Calculated properties

AlIn3NP3 (Cm) by PBE0 => E_mix (ref. In4NP3 and Al4NP3, both Cm) -35.43 meV/atom
Al2In2NP3 (Cm) by r2SCAN+SOC => E_mix (ref. In4NP3 and Al4NP3, both Cm) 51.86 meV/atom